* amorphous multicomponent oxide with In, Ga and Zn cations in a mole ratio of 1:4:1, O atom (bonded to 3 Ga and 1 Zn; 3.68 Å from the defect) at interstitial H (charge +1; as a hydroxyl; nearest metals Ga at 2.5 Å, Ga at 2.6 Å, Ga at 2.6 Å, Ga at 3.1 Å and Ga at 3.2 Å): r2SCAN meta-GGA (remark: such values missed their lab check; a learned potential made the glass) quadrupole coupling C_Q of ¹⁷O 3.63 MHz, field-gradient asymmetry η 0.78
* amorphous In-Ga oxide (In:Ga = 1:5), O atom (bonded to 3 Ga at 1.81 to 2.13 Å), defect-free, quenched sample 5: r2SCAN meta-GGA (remark: such values missed their lab check; a learned potential made the glass) quadrupole coupling C_Q of ¹⁷O 2.57 MHz, field-gradient asymmetry η 0.27
* amorphous Ga-Zn-O with Ga:Zn = 1:5, O atom (bonded to 4 Zn; 3.17 Å from the defect) at an O vacancy (charge +2; the missing O was bonded to 1 Ga and 2 Zn; nearest metals Zn at 2.2 Å, Zn at 2.3 Å, Ga at 2.7 Å, Ga at 3.1 Å and Zn at 3.3 Å): r2SCAN meta-GGA (remark: such values missed their lab check; a learned potential made the glass; includes a lasting rearrangement of the glass) quadrupole coupling C_Q of ¹⁷O -2.01 MHz, field-gradient asymmetry η 0.54
* amorphous In-Zn oxide (In:Zn = 1:1), O atom (bonded to 2 In and 2 Zn; 2.91 Å from the defect) at an O vacancy (charge 0; the missing O was bonded to 2 In and 2 Zn; nearest metals Zn at 1.7 Å, In at 1.8 Å, In at 2.1 Å, Zn at 2.3 Å and Zn at 3.0 Å): HSE06 on r2SCAN geometries (remark: such values missed their lab check; a learned potential made the glass) quadrupole coupling C_Q of ¹⁷O 3.62 MHz
* amorphous multicomponent oxide with In, Ga and Zn cations in a mole ratio of 5:1:3, O atom (bonded to 1 In and 2 Ga; 1.82 Å from the defect) at interstitial H (charge -1; as a hydroxyl; nearest metals Zn at 2.6 Å, In at 2.6 Å, Ga at 2.6 Å, Zn at 2.6 Å and Ga at 2.7 Å): HSE06 on r2SCAN geometries (remark: such values missed their lab check; a learned potential made the glass; it may ionize in a larger cell; metals trap two of the electrons, and in HSE06 such forms are almost never as stable as charge +1; includes a lasting rearrangement of the glass) quadrupole coupling C_Q of ¹⁷O 5.02 MHz
* amorphous multicomponent oxide with In, Ga and Zn cations in a mole ratio of 3:2:1, O atom (bonded to 2 In, 1 Ga and 1 Zn; 2.59 Å from the defect) at interstitial H (charge -1; as a hydroxyl; nearest metals Ga at 2.6 Å, In at 2.7 Å, In at 2.8 Å, In at 3.0 Å and In at 3.4 Å): r2SCAN meta-GGA (remark: such values missed their lab check; a learned potential made the glass; it may ionize in a larger cell; metals trap two of the electrons, and in HSE06 such forms are almost never as stable as charge +1) quadrupole coupling C_Q of ¹⁷O -2.63 MHz, field-gradient asymmetry η 0.59
* amorphous In-Ga-O with In:Ga = 2:1, O atom (bonded to 2 In and 2 Ga; 2.51 Å from the defect) at an O vacancy holding one H (charge +1; as H on metal; the missing O was bonded to 2 In and 2 Ga; nearest metals In at 1.9 Å, Ga at 2.0 Å, In at 2.1 Å, Ga at 2.9 Å and Ga at 3.6 Å): r2SCAN meta-GGA (remark: such values missed their lab check; a learned potential made the glass; includes a lasting rearrangement of the glass) quadrupole coupling C_Q of ¹⁷O 1.06 MHz, field-gradient asymmetry η 0.73
* amorphous multicomponent oxide with In, Ga and Zn cations in a mole ratio of 3:1:1, O atom (bonded to 2 In, 1 Ga and 1 Zn; 2.73 Å from the defect) at an O vacancy (charge +2; the missing O was bonded to 3 In; nearest metals In at 2.4 Å, In at 2.5 Å, In at 3.0 Å, Zn at 3.1 Å and In at 3.2 Å): LAK on r2SCAN geometries (remark: such values missed their lab check; a learned potential made the glass) quadrupole coupling C_Q of ¹⁷O 2.48 MHz
* amorphous Ga-Zn-O with Ga:Zn = 2:1, O atom (bonded to 1 Ga and 2 Zn; 3.81 Å from the defect) at an O vacancy (charge 0; the missing O was bonded to 2 Ga and 2 Zn; nearest metals Ga at 1.6 Å, Ga at 1.8 Å, Zn at 2.5 Å, Zn at 2.6 Å and Zn at 2.8 Å): HSE06 on r2SCAN geometries (remark: such values missed their lab check; a learned potential made the glass) quadrupole coupling C_Q of ¹⁷O 5.53 MHz
* amorphous In-Zn oxide (In:Zn = 2:1), O atom (bonded to 2 In and 1 Zn at 1.92 to 2.09 Å), defect-free, quenched sample 4: HSE06 on r2SCAN geometries (remark: such values missed their lab check; a learned potential made the glass) quadrupole coupling C_Q of ¹⁷O 5.56 MHz
* amorphous multicomponent oxide with In, Ga and Zn cations in a mole ratio of 1:3:6, O atom (bonded to 2 In and 2 Zn; 2.61 Å from the defect) at interstitial H (charge -1; as H on metal; nearest metals Zn at 1.6 Å, Zn at 1.8 Å, Ga at 2.5 Å, Zn at 3.1 Å and In at 3.2 Å): r2SCAN meta-GGA (remark: such values missed their lab check; a learned potential made the glass; usually not the lowest form at this charge; the sign means little, as η is near 1) quadrupole coupling C_Q of ¹⁷O -2.53 MHz, field-gradient asymmetry η 0.96
* amorphous multicomponent oxide with In, Ga and Zn cations in a mole ratio of 2:1:3, O atom (of a hydroxyl; neighbours Ga at 1.89 Å (which has 5 O), Zn at 1.95 Å (4 O); H at 0.985 Å; 0.99 Å from the defect) at interstitial H (charge -1; as a hydroxyl; nearest metals Zn at 2.4 Å, Zn at 2.5 Å, Ga at 2.5 Å, In at 2.8 Å and Ga at 3.0 Å): r2SCAN meta-GGA (remark: such values missed their lab check; a learned potential made the glass; metals trap two of the electrons, and in HSE06 such forms are almost never as stable as charge +1; includes a lasting rearrangement of the glass) quadrupole coupling C_Q of ¹⁷O 5.91 MHz, field-gradient asymmetry η 0.77
* amorphous Ga2O3, O atom (bonded to 3 Ga; 3.09 Å from the defect) at interstitial H (charge -1; as a hydroxyl; nearest metals Ga at 2.4 Å, Ga at 2.5 Å, Ga at 2.6 Å, Ga at 2.6 Å and Ga at 2.9 Å): r2SCAN meta-GGA (remark: such values missed their lab check; a learned potential made the glass; metals trap two of the electrons; includes a lasting rearrangement of the glass) quadrupole coupling C_Q of ¹⁷O 4.34 MHz, field-gradient asymmetry η 0.51
* amorphous multicomponent oxide with In, Ga and Zn cations in a mole ratio of 1:2:1, O atom (bonded to 3 Ga at 1.80 to 1.94 Å), sample 6, generated by quenching, no defect introduced: r2SCAN meta-GGA (remark: such values missed their lab check; a learned potential made the glass) quadrupole coupling C_Q of ¹⁷O 5.08 MHz, field-gradient asymmetry η 0.69
* amorphous Ga-Zn-O with Ga:Zn = 1:2, O atom (neighbours Ga at 1.80 Å (which has 4 O), Zn at 1.90 Å (4 O), Zn at 1.98 Å (4 O); 3.23 Å from the defect) at an O vacancy holding one H (charge +1; as H on metal; the missing O was bonded to 2 Ga and 1 Zn; nearest metals Ga at 2.1 Å, Zn at 2.3 Å, Ga at 2.4 Å, Ga at 3.0 Å and Zn at 3.2 Å): LAK on r2SCAN geometries (remark: such values missed their lab check; a learned potential made the glass; includes a lasting rearrangement of the glass) quadrupole coupling C_Q of ¹⁷O 3.18 MHz, field-gradient asymmetry η 0.62
* amorphous In-Ga-O with In:Ga = 1:2, O atom (bonded to 1 In and 2 Ga at 1.86 to 2.32 Å), sample 6, generated by quenching, no defect introduced: r2SCAN meta-GGA (remark: such values missed their lab check; a learned potential made the glass) quadrupole coupling C_Q of ¹⁷O -4.66 MHz, field-gradient asymmetry η 0.43
* amorphous multicomponent oxide with In, Ga and Zn cations in a mole ratio of 2:1:2, O atom (bonded to 1 In, 1 Ga and 1 Zn; 2.46 Å from the defect) at interstitial H (charge +1; as a hydroxyl; nearest metals Zn at 2.3 Å, Ga at 2.5 Å, Zn at 2.5 Å, In at 2.7 Å and Ga at 2.9 Å): r2SCAN meta-GGA (remark: such values missed their lab check; a learned potential made the glass) quadrupole coupling C_Q of ¹⁷O 5.41 MHz, field-gradient asymmetry η 0.54
* amorphous multicomponent oxide with In, Ga and Zn cations in a mole ratio of 2:3:1, O atom (bonded to 1 In and 2 Ga; 2.80 Å from the defect) at an O vacancy holding two H (charge 0; as two H on metals; the missing O was bonded to 2 In and 1 Ga; nearest metals Ga at 1.8 Å, In at 2.1 Å, In at 2.5 Å, Ga at 3.0 Å and Zn at 3.0 Å): r2SCAN meta-GGA (remark: such values missed their lab check; a learned potential made the glass) quadrupole coupling C_Q of ¹⁷O 5.80 MHz, field-gradient asymmetry η 0.18
* amorphous In-Zn-O with In:Zn = 1:2, O atom (bonded to 3 In and 2 Zn at 1.95 to 2.48 Å), sample 7, generated by quenching, no defect introduced: r2SCAN meta-GGA (remark: such values missed their lab check; a learned potential made the glass) quadrupole coupling C_Q of ¹⁷O 2.19 MHz, field-gradient asymmetry η 0.61
* a-InGaZnO4 model prepared by cooling at 270 K/ps, O atom (bonded to 3 In and 1 Zn; 2.56 Å from the defect) at an O vacancy with one H 3.6 Å away (charge -1; as H on metal; the missing O was bonded to 2 In and 1 Ga; the metals nearest to the vacant site are Zn at 1.5 Å, In at 1.9 Å, Zn at 2.1 Å, Zn at 2.6 Å and Ga at 3.0 Å): HSE06 on r2SCAN geometries (remark: such values missed their lab check; a learned potential made the glass; metals trap two of the electrons, and in HSE06 such forms are almost never as stable as charge +1; includes a lasting rearrangement of the glass) quadrupole coupling C_Q of ¹⁷O 1.49 MHz
* amorphous Ga-Zn-O with Ga:Zn = 5:1, O atom (bonded to 3 Ga and 1 Zn; 3.38 Å from the defect) at an O vacancy (charge +2; the missing O was bonded to 2 Ga and 1 Zn; nearest metals Ga at 1.8 Å, Zn at 2.4 Å, Ga at 2.5 Å, Ga at 3.2 Å and Ga at 3.5 Å): HSE06 on r2SCAN geometries (remark: such values missed their lab check; a learned potential made the glass) quadrupole coupling C_Q of ¹⁷O -3.27 MHz
* amorphous In-Zn-O with In:Zn = 5:1, O atom (bonded to 4 In; 2.97 Å from the defect) at an O vacancy holding one H (charge -1; as H on metal; the missing O was bonded to 3 In; nearest metals In at 1.7 Å, In at 1.9 Å, In at 2.3 Å, Zn at 3.0 Å and In at 3.8 Å): r2SCAN meta-GGA (remark: such values missed their lab check; a learned potential made the glass; it may ionize in a larger cell; metals trap two of the electrons, and in HSE06 such forms are almost never as stable as charge +1) quadrupole coupling C_Q of ¹⁷O 2.45 MHz, field-gradient asymmetry η 0.84
* amorphous In-Ga-Zn oxide (In:Ga:Zn = 3:1:2), O atom (bonded to 2 In, 1 Ga and 1 Zn; 3.45 Å from the defect) at interstitial H (charge +1; as a hydroxyl; nearest metals In at 2.5 Å, Ga at 2.5 Å, In at 2.6 Å, In at 2.7 Å and Zn at 2.8 Å): r2SCAN meta-GGA (remark: such values missed their lab check; a learned potential made the glass) quadrupole coupling C_Q of ¹⁷O -2.75 MHz, field-gradient asymmetry η 0.44
* amorphous In-Ga-O with In:Ga = 3:1, O atom (bonded to 3 In and 1 Ga; 2.34 Å from the defect) at an O vacancy (charge +2; the missing O was bonded to 3 In and 1 Ga; nearest metals In at 2.1 Å, In at 2.2 Å, In at 2.6 Å, Ga at 2.6 Å and In at 3.6 Å): LAK on r2SCAN geometries (remark: such values missed their lab check; a learned potential made the glass) quadrupole coupling C_Q of ¹⁷O 3.33 MHz
* amorphous In2O3 (a-In2O3), O atom (bonded to 4 In; 3.63 Å from the defect) at an O vacancy holding two H (charge +2; as one H on metal and a hydroxyl; the missing O was bonded to 4 In; nearest metals In at 2.1 Å, In at 2.1 Å, In at 2.4 Å, In at 2.6 Å and In at 3.5 Å): LAK on r2SCAN geometries (remark: such values missed their lab check; a learned potential made the glass) quadrupole coupling C_Q of ¹⁷O 4.04 MHz
* amorphous In-Ga-O with In:Ga = 1:1, O atom (bonded to 2 In and 1 Ga at 1.86 to 2.11 Å), sample 6, generated by quenching, no defect introduced: r2SCAN meta-GGA (remark: such values missed their lab check; a learned potential made the glass) quadrupole coupling C_Q of ¹⁷O 4.49 MHz, field-gradient asymmetry η 0.81
* amorphous multicomponent oxide with In, Ga and Zn cations in a mole ratio of 4:1:1, O atom (bonded to 2 In and 1 Ga; 2.61 Å from the defect) at an O vacancy with one H 2.5 Å away (charge -1; as H on metal; the missing O was bonded to 4 In; the metals nearest to the vacant site are In at 1.9 Å, In at 2.0 Å, In at 2.0 Å, In at 2.4 Å and In at 3.7 Å): HSE06 on r2SCAN geometries (remark: such values missed their lab check; a learned potential made the glass; the structure isn't a minimum in HSE06; it may ionize in a larger cell; metals trap two of the electrons, and in HSE06 such forms are almost never as stable as charge +1; includes a lasting rearrangement of the glass) quadrupole coupling C_Q of ¹⁷O 5.32 MHz